Relaxed structures from a DFT study of an adlayer of dmap on Al-terminated NiAl(100)

They can include metastable forms and reference structures, such as a clean host or a free molecule. Learned potentials proposed many of the starting structures, and made any amorphous part.

A slab (Al72C5H12NNi54O), relaxed in rev-vdW-DF2 with the first 72 atoms held:
145
Lattice="12.2214 0 0 0 12.2214 0 0 0 30" pbc="T T F"
Al 2.037 0 6
Al 6.111 0 6
Al 10.184 0 6
Al 0 2.037 6
Al 4.074 2.037 6
Al 8.148 2.037 6
Al 2.037 4.074 6
Al 6.111 4.074 6
Al 10.184 4.074 6
Al 0 6.111 6
Al 4.074 6.111 6
Al 8.148 6.111 6
Al 2.037 8.148 6
Al 6.111 8.148 6
Al 10.184 8.148 6
Al 0 10.184 6
Al 4.074 10.184 6
Al 8.148 10.184 6
Ni 0 0 7.44
Ni 4.074 0 7.44
Ni 8.148 0 7.44
Ni 2.037 2.037 7.44
Ni 6.111 2.037 7.44
Ni 10.184 2.037 7.44
Ni 0 4.074 7.44
Ni 4.074 4.074 7.44
Ni 8.148 4.074 7.44
Ni 2.037 6.111 7.44
Ni 6.111 6.111 7.44
Ni 10.184 6.111 7.44
Ni 0 8.148 7.44
Ni 4.074 8.148 7.44
Ni 8.148 8.148 7.44
Ni 2.037 10.184 7.44
Ni 6.111 10.184 7.44
Ni 10.184 10.184 7.44
Al 2.037 0 8.881
Al 6.111 0 8.881
Al 10.184 0 8.881
Al 0 2.037 8.881
Al 4.074 2.037 8.881
Al 8.148 2.037 8.881
Al 2.037 4.074 8.881
Al 6.111 4.074 8.881
Al 10.184 4.074 8.881
Al 0 6.111 8.881
Al 4.074 6.111 8.881
Al 8.148 6.111 8.881
Al 2.037 8.148 8.881
Al 6.111 8.148 8.881
Al 10.184 8.148 8.881
Al 0 10.184 8.881
Al 4.074 10.184 8.881
Al 8.148 10.184 8.881
Ni 0 0 10.321
Ni 4.074 0 10.321
Ni 8.148 0 10.321
Ni 2.037 2.037 10.321
Ni 6.111 2.037 10.321
Ni 10.184 2.037 10.321
Ni 0 4.074 10.321
Ni 4.074 4.074 10.321
Ni 8.148 4.074 10.321
Ni 2.037 6.111 10.321
Ni 6.111 6.111 10.321
Ni 10.184 6.111 10.321
Ni 0 8.148 10.321
Ni 4.074 8.148 10.321
Ni 8.148 8.148 10.321
Ni 2.037 10.184 10.321
Ni 6.111 10.184 10.321
Ni 10.184 10.184 10.321
Al 6.115 0.034 11.795
Al 10.178 0.009 11.775
Al 0.002 2.031 11.761
Al 4.093 2.022 11.803
Al 8.14 2.04 11.781
Al 2.023 4.05 11.763
Al 6.094 4.075 11.799
Al 10.185 4.076 11.776
Al 4.078 6.114 11.767
Al 8.124 6.139 11.787
Al 12.191 6.094 11.764
Al 2.028 8.144 11.768
Al 10.169 8.14 11.783
Al 6.123 8.151 11.77
Al 0.029 10.168 11.768
Al 4.072 10.21 11.774
Al 8.164 10.193 11.776
Al 2.073 12.199 11.795
Ni 2.017 2.008 13.2
Ni 10.231 2.039 13.234
Ni 4.049 4.118 13.217
Ni 8.128 4.118 13.151
Ni 1.981 6.065 13.155
Ni 4.093 8.169 13.161
Ni 6.128 10.224 13.18
Ni 10.24 10.193 13.168
Ni 0.025 12.198 13.206
Ni 8.145 0.06 13.336
Ni 12.194 4.035 13.29
Ni 10.16 6.113 13.257
Ni 0 8.105 13.256
Ni 8.102 8.142 13.345
Ni 2.043 10.136 13.321
Ni 6.129 2 13.414
Ni 6.067 6.169 13.388
Ni 4.151 12.211 13.431
Al 0.021 1.988 14.646
Al 4.017 2.111 14.61
Al 8.223 2.145 14.592
Al 2.022 4.058 14.629
Al 6.099 4.096 14.648
Al 3.971 6.138 14.626
Al 12.209 6.081 14.626
Al 2.046 8.058 14.618
Al 10.19 8.168 14.632
Al 4.078 10.124 14.621
Al 8.234 10.204 14.565
Al 12.213 10.16 14.638
Al 2.034 12.212 14.644
Al 10.23 12.203 14.63
Al 10.144 4.081 14.651
Al 8.146 6.08 14.669
Al 6.054 8.251 14.654
Al 6.165 12.161 14.767
O 5.078 9.258 16.001
N 6.11 12.02 16.998
H 7.325 10.299 17.113
H 3.977 12.001 17.142
H 8.174 0.291 17.156
H 7.057 1.695 17.153
H 4.731 1.381 17.272
C 5.308 9.577 17.383
C 7.205 0.667 17.515
C 4.837 0.323 17.553
C 6.377 10.654 17.558
H 6.693 7.939 17.722
H 4.344 9.923 17.796
H 4.975 7.53 17.979
C 5.734 8.312 18.119
H 7.195 0.666 18.619
H 6.544 10.777 18.646
H 4.845 0.241 18.655
H 5.854 8.5 19.195

A slab (Al72C5H12NNi54O), relaxed in rev-vdW-DF2 with the first 72 atoms held:
145
Lattice="12.2214 0 0 0 12.2214 0 0 0 30" pbc="T T F"
Al 2.037 0 6
Al 6.111 0 6
Al 10.184 0 6
Al 0 2.037 6
Al 4.074 2.037 6
Al 8.148 2.037 6
Al 2.037 4.074 6
Al 6.111 4.074 6
Al 10.184 4.074 6
Al 0 6.111 6
Al 4.074 6.111 6
Al 8.148 6.111 6
Al 2.037 8.148 6
Al 6.111 8.148 6
Al 10.184 8.148 6
Al 0 10.184 6
Al 4.074 10.184 6
Al 8.148 10.184 6
Ni 0 0 7.44
Ni 4.074 0 7.44
Ni 8.148 0 7.44
Ni 2.037 2.037 7.44
Ni 6.111 2.037 7.44
Ni 10.184 2.037 7.44
Ni 0 4.074 7.44
Ni 4.074 4.074 7.44
Ni 8.148 4.074 7.44
Ni 2.037 6.111 7.44
Ni 6.111 6.111 7.44
Ni 10.184 6.111 7.44
Ni 0 8.148 7.44
Ni 4.074 8.148 7.44
Ni 8.148 8.148 7.44
Ni 2.037 10.184 7.44
Ni 6.111 10.184 7.44
Ni 10.184 10.184 7.44
Al 2.037 0 8.881
Al 6.111 0 8.881
Al 10.184 0 8.881
Al 0 2.037 8.881
Al 4.074 2.037 8.881
Al 8.148 2.037 8.881
Al 2.037 4.074 8.881
Al 6.111 4.074 8.881
Al 10.184 4.074 8.881
Al 0 6.111 8.881
Al 4.074 6.111 8.881
Al 8.148 6.111 8.881
Al 2.037 8.148 8.881
Al 6.111 8.148 8.881
Al 10.184 8.148 8.881
Al 0 10.184 8.881
Al 4.074 10.184 8.881
Al 8.148 10.184 8.881
Ni 0 0 10.321
Ni 4.074 0 10.321
Ni 8.148 0 10.321
Ni 2.037 2.037 10.321
Ni 6.111 2.037 10.321
Ni 10.184 2.037 10.321
Ni 0 4.074 10.321
Ni 4.074 4.074 10.321
Ni 8.148 4.074 10.321
Ni 2.037 6.111 10.321
Ni 6.111 6.111 10.321
Ni 10.184 6.111 10.321
Ni 0 8.148 10.321
Ni 4.074 8.148 10.321
Ni 8.148 8.148 10.321
Ni 2.037 10.184 10.321
Ni 6.111 10.184 10.321
Ni 10.184 10.184 10.321
Al 2.024 0.003 11.784
Al 6.103 0.001 11.77
Al 4.043 2.05 11.764
Al 8.149 2.042 11.767
Al 12.2 2.018 11.784
Al 2.036 4.066 11.77
Al 6.097 4.094 11.762
Al 10.167 4.075 11.796
Al 4.067 6.114 11.758
Al 8.165 6.129 11.8
Al 12.21 6.112 11.791
Al 2.035 8.139 11.774
Al 10.191 8.116 11.796
Al 6.151 8.173 11.797
Al 0.02 10.176 11.776
Al 4.102 10.196 11.774
Al 8.149 10.162 11.776
Al 10.195 12.216 11.768
Ni 4.072 0.034 13.248
Ni 6.055 2.083 13.156
Ni 8.122 4.042 13.242
Ni 12.21 4.047 13.155
Ni 2.063 6.094 13.218
Ni 6.074 6.136 13.173
Ni 4.11 8.162 13.216
Ni 10.209 10.14 13.187
Ni 2.094 10.167 13.2
Ni 8.164 12.21 13.164
Ni 12.178 0.016 13.311
Ni 2.013 2.034 13.268
Ni 4.039 4.099 13.288
Ni 0.009 8.102 13.331
Ni 6.132 10.225 13.335
Ni 10.139 1.984 13.363
Ni 10.191 6.146 13.402
Ni 8.245 8.183 13.443
Al 6.115 0.09 14.617
Al 8.048 2.012 14.623
Al 4.062 2.055 14.628
Al 1.988 4.072 14.65
Al 6.085 4.095 14.627
Al 10.187 4.053 14.629
Al 0.062 6.025 14.648
Al 4.087 6.145 14.639
Al 8.065 6.063 14.591
Al 2.086 8.138 14.619
Al 0.071 10.187 14.565
Al 4.08 10.202 14.641
Al 8.167 10.267 14.625
Al 10.142 12.138 14.649
Al 2.04 12.2 14.631
Al 12.211 2.065 14.661
Al 6.122 8.141 14.656
Al 10.263 8.188 14.782
O 9.18 11.139 15.993
N 10.171 8.27 17.009
H 10.335 6.153 17.123
H 8.658 6.778 17.157
H 8.217 9.05 17.194
H 11.973 9.404 17.214
H 12.176 7.642 17.274
C 9.515 10.763 17.342
C 9.688 6.952 17.508
H 10.589 10.976 17.485
C 11.526 8.472 17.587
C 9.226 9.286 17.582
H 8.849 0.46 18.074
H 7.623 11.398 18.2
C 8.697 11.618 18.305
H 9.698 6.945 18.612
H 11.463 8.5 18.689
H 9.203 9.118 18.675
H 8.999 11.437 19.348

A slab (Al72C5H12NNi54O), relaxed in rev-vdW-DF2 with the first 72 atoms held:
145
Lattice="12.2214 0 0 0 12.2214 0 0 0 30" pbc="T T F"
Al 2.037 0 6
Al 6.111 0 6
Al 10.184 0 6
Al 0 2.037 6
Al 4.074 2.037 6
Al 8.148 2.037 6
Al 2.037 4.074 6
Al 6.111 4.074 6
Al 10.184 4.074 6
Al 0 6.111 6
Al 4.074 6.111 6
Al 8.148 6.111 6
Al 2.037 8.148 6
Al 6.111 8.148 6
Al 10.184 8.148 6
Al 0 10.184 6
Al 4.074 10.184 6
Al 8.148 10.184 6
Ni 0 0 7.44
Ni 4.074 0 7.44
Ni 8.148 0 7.44
Ni 2.037 2.037 7.44
Ni 6.111 2.037 7.44
Ni 10.184 2.037 7.44
Ni 0 4.074 7.44
Ni 4.074 4.074 7.44
Ni 8.148 4.074 7.44
Ni 2.037 6.111 7.44
Ni 6.111 6.111 7.44
Ni 10.184 6.111 7.44
Ni 0 8.148 7.44
Ni 4.074 8.148 7.44
Ni 8.148 8.148 7.44
Ni 2.037 10.184 7.44
Ni 6.111 10.184 7.44
Ni 10.184 10.184 7.44
Al 2.037 0 8.881
Al 6.111 0 8.881
Al 10.184 0 8.881
Al 0 2.037 8.881
Al 4.074 2.037 8.881
Al 8.148 2.037 8.881
Al 2.037 4.074 8.881
Al 6.111 4.074 8.881
Al 10.184 4.074 8.881
Al 0 6.111 8.881
Al 4.074 6.111 8.881
Al 8.148 6.111 8.881
Al 2.037 8.148 8.881
Al 6.111 8.148 8.881
Al 10.184 8.148 8.881
Al 0 10.184 8.881
Al 4.074 10.184 8.881
Al 8.148 10.184 8.881
Ni 0 0 10.321
Ni 4.074 0 10.321
Ni 8.148 0 10.321
Ni 2.037 2.037 10.321
Ni 6.111 2.037 10.321
Ni 10.184 2.037 10.321
Ni 0 4.074 10.321
Ni 4.074 4.074 10.321
Ni 8.148 4.074 10.321
Ni 2.037 6.111 10.321
Ni 6.111 6.111 10.321
Ni 10.184 6.111 10.321
Ni 0 8.148 10.321
Ni 4.074 8.148 10.321
Ni 8.148 8.148 10.321
Ni 2.037 10.184 10.321
Ni 6.111 10.184 10.321
Ni 10.184 10.184 10.321
Al 6.123 -0.001 11.791
Al 0.013 2.017 11.762
Al 4.074 2.045 11.77
Al 8.165 2.035 11.795
Al 2.067 4.061 11.764
Al 6.131 4.095 11.784
Al 10.184 4.069 11.767
Al 0.008 6.11 11.77
Al 4.087 6.108 11.783
Al 8.137 6.117 11.768
Al 2.009 8.136 11.774
Al 6.091 8.156 11.777
Al 10.182 8.169 11.777
Al 4.076 10.193 11.775
Al 8.142 10.216 11.796
Al 12.182 10.159 11.797
Al 2.045 12.218 11.759
Al 10.168 12.203 11.799
Ni 4.049 0.017 13.221
Ni 6.122 2.066 13.153
Ni 10.21 2.068 13.242
Ni 0.056 4.028 13.156
Ni 2.039 6.077 13.248
Ni 10.168 6.122 13.164
Ni 4.017 8.165 13.199
Ni 8.122 8.193 13.188
Ni 2.001 10.17 13.215
Ni 0.039 12.195 13.172
Ni 2.072 2.011 13.289
Ni 4.098 4.077 13.268
Ni 6.153 6.098 13.313
Ni 12.199 8.107 13.335
Ni 6.103 10.233 13.331
Ni 8.192 4.126 13.361
Ni 10.088 10.148 13.444
Ni 8.143 12.187 13.401
Al 10.27 0.047 14.586
Al 6.052 0.089 14.648
Al 0.026 2.015 14.627
Al 4.124 2.039 14.65
Al 8.144 2.059 14.629
Al 2.048 4.055 14.628
Al 10.284 4.098 14.622
Al 12.217 6.021 14.617
Al 4.071 6.132 14.631
Al 8.19 6.192 14.646
Al 2.031 8.129 14.64
Al 6.04 8.149 14.57
Al 10.163 8.064 14.626
Al 4.026 10.193 14.619
Al 2.024 12.186 14.64
Al 6.121 4.047 14.661
Al 12.211 10.19 14.656
Al 8.071 10.147 14.783
O 9.152 7.186 15.993
N 8.174 10.077 17.009
H 9.723 11.533 17.144
H 8.061 12.197 17.118
H 6.346 8.988 17.226
H 10.114 9.259 17.2
C 8.783 7.571 17.332
H 6.188 10.755 17.281
H 7.7 7.384 17.442
C 8.691 11.384 17.5
C 9.099 9.041 17.581
C 6.818 9.91 17.593
H 9.381 5.637 18.079
H 10.632 6.89 18.246
C 9.551 6.696 18.318
H 8.688 11.395 18.605
H 9.119 9.205 18.675
H 6.886 9.884 18.696
H 9.22 6.881 19.351

A slab (Al72C5H12NNi54O), relaxed in rev-vdW-DF2 with the first 72 atoms held:
145
Lattice="12.2214 0 0 0 12.2214 0 0 0 30" pbc="T T F"
Al 2.037 0 6
Al 6.111 0 6
Al 10.184 0 6
Al 0 2.037 6
Al 4.074 2.037 6
Al 8.148 2.037 6
Al 2.037 4.074 6
Al 6.111 4.074 6
Al 10.184 4.074 6
Al 0 6.111 6
Al 4.074 6.111 6
Al 8.148 6.111 6
Al 2.037 8.148 6
Al 6.111 8.148 6
Al 10.184 8.148 6
Al 0 10.184 6
Al 4.074 10.184 6
Al 8.148 10.184 6
Ni 0 0 7.44
Ni 4.074 0 7.44
Ni 8.148 0 7.44
Ni 2.037 2.037 7.44
Ni 6.111 2.037 7.44
Ni 10.184 2.037 7.44
Ni 0 4.074 7.44
Ni 4.074 4.074 7.44
Ni 8.148 4.074 7.44
Ni 2.037 6.111 7.44
Ni 6.111 6.111 7.44
Ni 10.184 6.111 7.44
Ni 0 8.148 7.44
Ni 4.074 8.148 7.44
Ni 8.148 8.148 7.44
Ni 2.037 10.184 7.44
Ni 6.111 10.184 7.44
Ni 10.184 10.184 7.44
Al 2.037 0 8.881
Al 6.111 0 8.881
Al 10.184 0 8.881
Al 0 2.037 8.881
Al 4.074 2.037 8.881
Al 8.148 2.037 8.881
Al 2.037 4.074 8.881
Al 6.111 4.074 8.881
Al 10.184 4.074 8.881
Al 0 6.111 8.881
Al 4.074 6.111 8.881
Al 8.148 6.111 8.881
Al 2.037 8.148 8.881
Al 6.111 8.148 8.881
Al 10.184 8.148 8.881
Al 0 10.184 8.881
Al 4.074 10.184 8.881
Al 8.148 10.184 8.881
Ni 0 0 10.321
Ni 4.074 0 10.321
Ni 8.148 0 10.321
Ni 2.037 2.037 10.321
Ni 6.111 2.037 10.321
Ni 10.184 2.037 10.321
Ni 0 4.074 10.321
Ni 4.074 4.074 10.321
Ni 8.148 4.074 10.321
Ni 2.037 6.111 10.321
Ni 6.111 6.111 10.321
Ni 10.184 6.111 10.321
Ni 0 8.148 10.321
Ni 4.074 8.148 10.321
Ni 8.148 8.148 10.321
Ni 2.037 10.184 10.321
Ni 6.111 10.184 10.321
Ni 10.184 10.184 10.321
Al 2.055 0.008 11.805
Al 6.096 0.018 11.802
Al 0.025 2.027 11.782
Al 4.076 2.033 11.819
Al 8.12 2.036 11.78
Al 2.047 4.059 11.792
Al 6.089 4.056 11.788
Al 10.168 4.078 11.755
Al 4.062 6.079 11.783
Al 8.153 6.115 11.766
Al 12.217 6.119 11.762
Al 10.176 8.14 11.768
Al 2.035 8.164 11.78
Al 6.115 8.152 11.752
Al 0.013 10.196 11.783
Al 4.066 10.206 11.787
Al 8.155 10.177 11.758
Al 10.213 12.218 11.773
Ni 10.175 2.039 13.207
Ni 8.156 4.086 13.218
Ni 12.168 4.103 13.158
Ni 6.121 6.148 13.161
Ni 4.079 8.122 13.208
Ni 12.198 8.13 13.205
Ni 6.141 10.161 13.173
Ni 10.163 10.162 13.21
Ni 8.194 12.208 13.215
Ni 0.062 0.017 13.324
Ni 2.028 6.134 13.264
Ni 10.161 6.113 13.273
Ni 8.15 8.135 13.278
Ni 2.047 10.226 13.328
Ni 4.053 0.04 13.405
Ni 2.086 1.996 13.376
Ni 6.066 2.044 13.391
Ni 4.043 4.016 13.393
Al 8.169 2.029 14.61
Al 12.188 2.098 14.598
Al 1.933 4.094 14.583
Al 10.176 4.066 14.634
Al 6.146 4.164 14.581
Al 4.093 6.12 14.63
Al 8.118 6.103 14.648
Al 12.203 6.113 14.636
Al 6.103 8.141 14.632
Al 2.026 8.168 14.623
Al 10.191 8.152 14.642
Al 4.143 10.138 14.595
Al 12.176 10.141 14.6
Al 8.149 10.186 14.634
Al 6.172 12.154 14.618
Al 10.216 12.212 14.616
Al 4.085 2.036 14.84
Al 2.024 12.193 14.778
O 1.83 0.219 16.497
N 4.099 2.025 17.035
H 4.591 12.193 17.036
H 5.59 3.545 17.1
H 6.22 1.87 17.157
H 2.066 2.624 17.229
H 3.265 3.958 17.244
C 5.417 2.534 17.503
H 3.153 10.242 17.489
C 3.95 0.648 17.628
C 3.057 2.933 17.584
C 2.524 0.096 17.704
C 2.578 10.869 18.191
H 1.558 10.465 18.25
H 1.967 0.682 18.464
H 5.423 2.585 18.606
H 4.355 0.682 18.656
H 3.084 2.911 18.688
H 3.045 10.796 19.186

A slab (Al72C5H12NNi54O), relaxed in rev-vdW-DF2 with the first 72 atoms held:
145
Lattice="12.2214 0 0 0 12.2214 0 0 0 30" pbc="T T F"
Al 2.037 0 6
Al 6.111 0 6
Al 10.184 0 6
Al 0 2.037 6
Al 4.074 2.037 6
Al 8.148 2.037 6
Al 2.037 4.074 6
Al 6.111 4.074 6
Al 10.184 4.074 6
Al 0 6.111 6
Al 4.074 6.111 6
Al 8.148 6.111 6
Al 2.037 8.148 6
Al 6.111 8.148 6
Al 10.184 8.148 6
Al 0 10.184 6
Al 4.074 10.184 6
Al 8.148 10.184 6
Ni 0 0 7.44
Ni 4.074 0 7.44
Ni 8.148 0 7.44
Ni 2.037 2.037 7.44
Ni 6.111 2.037 7.44
Ni 10.184 2.037 7.44
Ni 0 4.074 7.44
Ni 4.074 4.074 7.44
Ni 8.148 4.074 7.44
Ni 2.037 6.111 7.44
Ni 6.111 6.111 7.44
Ni 10.184 6.111 7.44
Ni 0 8.148 7.44
Ni 4.074 8.148 7.44
Ni 8.148 8.148 7.44
Ni 2.037 10.184 7.44
Ni 6.111 10.184 7.44
Ni 10.184 10.184 7.44
Al 2.037 0 8.881
Al 6.111 0 8.881
Al 10.184 0 8.881
Al 0 2.037 8.881
Al 4.074 2.037 8.881
Al 8.148 2.037 8.881
Al 2.037 4.074 8.881
Al 6.111 4.074 8.881
Al 10.184 4.074 8.881
Al 0 6.111 8.881
Al 4.074 6.111 8.881
Al 8.148 6.111 8.881
Al 2.037 8.148 8.881
Al 6.111 8.148 8.881
Al 10.184 8.148 8.881
Al 0 10.184 8.881
Al 4.074 10.184 8.881
Al 8.148 10.184 8.881
Ni 0 0 10.321
Ni 4.074 0 10.321
Ni 8.148 0 10.321
Ni 2.037 2.037 10.321
Ni 6.111 2.037 10.321
Ni 10.184 2.037 10.321
Ni 0 4.074 10.321
Ni 4.074 4.074 10.321
Ni 8.148 4.074 10.321
Ni 2.037 6.111 10.321
Ni 6.111 6.111 10.321
Ni 10.184 6.111 10.321
Ni 0 8.148 10.321
Ni 4.074 8.148 10.321
Ni 8.148 8.148 10.321
Ni 2.037 10.184 10.321
Ni 6.111 10.184 10.321
Ni 10.184 10.184 10.321
Al 2.034 0.001 11.776
Al 6.102 0.006 11.774
Al 10.191 0.014 11.781
Al 4.069 2.046 11.782
Al 8.138 2.02 11.778
Al 12.192 2.059 11.786
Al 2.038 4.092 11.798
Al 6.078 4.07 11.797
Al 10.181 4.061 11.77
Al 4.089 6.092 11.803
Al 8.123 6.111 11.775
Al 12.219 6.107 11.767
Al 6.134 8.11 11.797
Al 2.061 8.162 11.763
Al 10.188 8.155 11.766
Al 0.017 10.215 11.764
Al 4.079 10.184 11.76
Al 8.164 10.155 11.769
Ni 1.988 2.058 13.153
Ni 8.111 4.054 13.182
Ni 1.991 6.137 13.223
Ni 10.165 6.09 13.159
Ni 0.049 8.203 13.153
Ni 4.103 8.172 13.197
Ni 6.133 10.159 13.2
Ni 10.228 10.186 13.25
Ni 4.071 12.176 13.235
Ni 8.138 12.165 13.175
Ni 12.216 0.026 13.262
Ni 6.052 2.038 13.334
Ni 10.187 2.077 13.336
Ni 8.196 8.134 13.325
Ni 2.076 10.213 13.29
Ni 4.117 4.061 13.418
Ni 12.168 4.118 13.378
Ni 6.125 6.032 13.439
Al 3.965 1.964 14.588
Al 8.128 1.953 14.574
Al 2.018 4.085 14.645
Al 8.213 6.099 14.624
Al 4.002 6.175 14.604
Al 12.191 6.212 14.629
Al 10.277 8.141 14.608
Al 2.053 8.166 14.63
Al 6.12 8.154 14.649
Al 0.029 10.196 14.626
Al 4.124 10.165 14.647
Al 8.171 10.185 14.639
Al 6.127 12.173 14.628
Al 10.162 12.212 14.631
Al 2.029 0.043 14.65
Al 0.023 2.044 14.668
Al 10.091 4.123 14.656
Al 6.173 4.014 14.774
O 9.098 5.102 15.998
N 6.283 4.058 17.003
H 5.916 1.963 17.142
H 4.449 2.995 17.141
H 6.102 6.184 17.118
H 8.011 2.892 17.152
H 4.584 5.281 17.297
C 8.787 4.876 17.38
C 5.482 2.905 17.506
C 7.659 3.852 17.573
C 5.653 5.285 17.555
H 7.96 6.894 17.591
H 9.661 4.35 17.814
C 8.668 6.218 18.094
H 9.649 6.714 18.085
H 5.476 2.908 18.611
H 7.542 3.71 18.666
H 5.757 5.302 18.654
H 8.348 6.088 19.138

A slab (Al72C10H24N2Ni54O2), relaxed in rev-vdW-DF2 with the first 72 atoms held:
164
Lattice="12.2214 0 0 0 12.2214 0 0 0 30" pbc="T T F"
Al 2.037 0 6
Al 6.111 0 6
Al 10.184 0 6
Al 0 2.037 6
Al 4.074 2.037 6
Al 8.148 2.037 6
Al 2.037 4.074 6
Al 6.111 4.074 6
Al 10.184 4.074 6
Al 0 6.111 6
Al 4.074 6.111 6
Al 8.148 6.111 6
Al 2.037 8.148 6
Al 6.111 8.148 6
Al 10.184 8.148 6
Al 0 10.184 6
Al 4.074 10.184 6
Al 8.148 10.184 6
Ni 0 0 7.44
Ni 4.074 0 7.44
Ni 8.148 0 7.44
Ni 2.037 2.037 7.44
Ni 6.111 2.037 7.44
Ni 10.184 2.037 7.44
Ni 0 4.074 7.44
Ni 4.074 4.074 7.44
Ni 8.148 4.074 7.44
Ni 2.037 6.111 7.44
Ni 6.111 6.111 7.44
Ni 10.184 6.111 7.44
Ni 0 8.148 7.44
Ni 4.074 8.148 7.44
Ni 8.148 8.148 7.44
Ni 2.037 10.184 7.44
Ni 6.111 10.184 7.44
Ni 10.184 10.184 7.44
Al 2.037 0 8.881
Al 6.111 0 8.881
Al 10.184 0 8.881
Al 0 2.037 8.881
Al 4.074 2.037 8.881
Al 8.148 2.037 8.881
Al 2.037 4.074 8.881
Al 6.111 4.074 8.881
Al 10.184 4.074 8.881
Al 0 6.111 8.881
Al 4.074 6.111 8.881
Al 8.148 6.111 8.881
Al 2.037 8.148 8.881
Al 6.111 8.148 8.881
Al 10.184 8.148 8.881
Al 0 10.184 8.881
Al 4.074 10.184 8.881
Al 8.148 10.184 8.881
Ni 0 0 10.321
Ni 4.074 0 10.321
Ni 8.148 0 10.321
Ni 2.037 2.037 10.321
Ni 6.111 2.037 10.321
Ni 10.184 2.037 10.321
Ni 0 4.074 10.321
Ni 4.074 4.074 10.321
Ni 8.148 4.074 10.321
Ni 2.037 6.111 10.321
Ni 6.111 6.111 10.321
Ni 10.184 6.111 10.321
Ni 0 8.148 10.321
Ni 4.074 8.148 10.321
Ni 8.148 8.148 10.321
Ni 2.037 10.184 10.321
Ni 6.111 10.184 10.321
Ni 10.184 10.184 10.321
Al 6.132 0.023 11.784
Al 10.174 0.025 11.757
Al 0.024 2.046 11.792
Al 4.082 2.022 11.775
Al 8.149 2.047 11.753
Al 2.015 4.035 11.778
Al 6.094 4.08 11.774
Al 10.211 4.109 11.787
Al 4.09 6.105 11.774
Al 8.17 6.15 11.778
Al 12.194 6.075 11.787
Al 2.036 8.137 11.753
Al 10.161 8.139 11.792
Al 6.103 8.163 11.775
Al 0.01 10.159 11.757
Al 4.053 10.161 11.784
Al 8.132 10.195 11.78
Al 2.052 12.21 11.78
Ni 10.147 10.25 13.132
Ni 0.037 12.156 13.132
Ni 10.163 2.083 13.155
Ni 4.006 4.016 13.235
Ni 8.156 4.127 13.177
Ni 2.029 6.058 13.177
Ni 6.178 6.169 13.235
Ni 0.021 8.102 13.155
Ni 6.107 10.229 13.175
Ni 4.077 12.177 13.175
Ni 6.207 2.041 13.29
Ni 3.978 8.143 13.29
Ni 8.163 0.077 13.38
Ni 2.059 2.029 13.39
Ni 8.125 8.156 13.39
Ni 2.022 10.108 13.381
Ni 0.07 4.04 13.457
Ni 10.114 6.145 13.457
Al 10.257 0.018 14.616
Al 12.177 1.898 14.604
Al 4.157 1.957 14.574
Al 8.22 2.155 14.645
Al 10.194 4.036 14.629
Al 6.055 4.106 14.555
Al 4.129 6.079 14.555
Al 12.212 6.148 14.629
Al 1.965 8.029 14.645
Al 6.028 8.228 14.574
Al 10.229 8.287 14.604
Al 8.146 10.231 14.649
Al 12.149 10.167 14.616
Al 2.038 12.175 14.649
Al 2.091 4.105 14.742
Al 8.093 6.079 14.742
Al 4.101 10.201 14.678
Al 6.084 12.205 14.678
O 9.183 3.16 16.017
O 1.001 7.025 16.017
N 2.03 4.257 17.011
N 8.153 5.927 17.01
H 6.918 4.227 17.097
H 12.131 4.322 17.118
H 10.274 5.863 17.118
H 3.266 5.957 17.098
H 2.936 2.344 17.171
H 4.078 3.723 17.154
H 6.105 6.461 17.153
H 7.247 7.84 17.171
H 0.618 2.703 17.266
H 9.565 7.482 17.266
C 8.917 3.469 17.389
C 1.267 6.715 17.389
C 3.106 3.37 17.527
C 7.077 6.814 17.527
C 0.746 3.758 17.551
C 7.864 4.565 17.56
C 2.319 5.62 17.561
C 9.437 6.427 17.551
H 7.492 1.855 17.674
H 2.692 8.329 17.675
H 9.873 3.795 17.841
H 0.311 6.39 17.841
H 9.192 1.407 17.968
H 0.992 8.777 17.968
C 8.448 2.205 18.101
C 1.736 7.98 18.101
H 3.104 3.379 18.634
H 7.69 4.682 18.649
H 2.494 5.502 18.649
H 7.079 6.805 18.633
H 0.736 3.846 18.655
H 9.447 6.34 18.655
H 8.305 2.383 19.178
H 1.88 7.801 19.178
